{"formula": "amorphous multicomponent oxide with In, Ga and Zn cations in a mole ratio of 1:1:2", "case": "In atom (bonded to 6 O at 2.05 to 2.33 Å), defect-free, quenched sample 4", "xc": "DFT-r2SCAN", "remark": "such values missed their lab check, which had only other elements; a learned potential made the glass", "¹¹⁵In quadrupole coupling C_Q (eQV_zz/h) [MHz]": -279, "EFG tensor asymmetry": 0.48}